When dissociative electron attachment to gas-phase Mg(CF3)Cl forming CF3⁻ and MgCl is calculated with r2SCAN-D4//ωB97X-D3(BJ) (remark: not checked against measurements), the thermochemical threshold at 0 K is 0.98 eV.